CsC2N5(001) slab (#15), 15.0 Å slab
functional: HSE12
theoretical minimum vertical band gap: 6.055 eV